Computed values

ZrVTe4 (space group P2/m) by HSE06+D3(BJ) (remark: doubtful) => density of states N(E) averaged over approximately E_F ± 0.2 eV 0.291 states/eV per atom
AuHgS(001) surface (space group C2/m), t_film = 19.4 Å by EV93 => workfunction 4.24 eV
Sr2AgZn4Ga3 (space group C222), Hg-for-Ga substitution (Hg_Ga) (5-fold site), site fraction 1/9 by HSE12 => density of states N(E) averaged over approximately E_F ± 0.4 eV 0.320 states/eV per atom
CePtIn(10-10) surface (space group P-62m), t_film = 19.5 Å by DFT-HSE06 (remark: doubtful: it includes the strain energy of another functional's geometry) => E_surf 1.43 J/m^2
V8W(100) surface (space group I4/mmm), t_film = 8.9 Å by DFT-PBEsol => density of states N(E) averaged over approximately E_F ± 0.2 eV 1.229 states/eV per atom
Ga4Al3N7 (space group Imm2) by DFT-PBEsol => average volume per atom 11.0 Å³/atom
ZrTaCoSi2 (space group I-4m2) by PET-OMat-S (machine-learned potential) => bulk elastic modulus 164 GPa
ordered BTe0.25Se0.75S (space group P1) by DFT-r2SCAN (remark: doubtful: it includes the strain energy of another functional's geometry) => enthalpy of mixing ΔH_mix from the P-1 end members BSeS and BTeS 1.803 meV/atom